First-principles data

crystal & case & theory & remark & ΔE$_{rxn}$ (separated reactants → product) [eV] \\
\hline
Rh(111) at zero adsorbate coverage & etch step XeF2(g) → F (on 3 Rh) + XeF (on 1 Rh) (XeF2 breaking its Xe-F bond), periodic surface cell, 0.99 nm² in area & r2SCAN+rVV10 & not checked against measurements; r2SCAN+rVV10's magnetism here may be an artefact & -2.27 \\